LDA run on rocksalt GaN [Fm-3m], uniaxial strain ε = +2% along [001] finished: energy relative to the unstrained structure = 2.864 meV atom⁻¹, σ (uniaxial, tension positive) = 4.901 GPa